Simulation summary

Task: estimate the HSE06 on r2SCAN geometries result for a Ga atom (bonded to 4 O; 3.69 Å from the defect) at an O vacancy holding one H (charge +1; as H on metal; the missing O was bonded to 1 Ga and 2 Zn; nearest metals Ga at 1.5 Å, Zn at 2.0 Å, Zn at 2.6 Å, Ga at 2.9 Å and Ga at 2.9 Å) in InGaZnO4 (amorphous, quench rate = 3 K/ps) (remark: such values missed their lab check; a learned potential made the glass; includes a lasting rearrangement of the glass; the sign means little, as η is near 1).
Answer: ⁷¹Ga NMR quadrupolar coupling parameter C_Q -10.2 MHz